Compound; Space group; System; Functional; Remark; Result
polar orthorhombic HfO₂; Pca2₁; substitutional Gd on the Hf site (Gd_Hf), dopant-favourable growth limit, (Δμ_Gd, Δμ_Hf) = (-7.98, -9.15) eV with respect to the elements; r²SCAN with HSE06 band edges + a polaron self-interaction correction; "the guest's 4f shell is frozen; not checked against measurements"; E_f(q = 0, E_F = E_VBM) 2.01 eV
3C-SiC; -; substitutional Ga on the Si site (Ga_Si), dopant-favourable growth limit, (Δμ_Ga, Δμ_Si) = (0, -0.59) eV with respect to the elements; r²SCAN with HSE06 band edges; not checked against measurements; "E_f(q = -1, E_F = E_VBM) 2.85 eV; formation energy (E_F = E_g/2) 1.73 eV"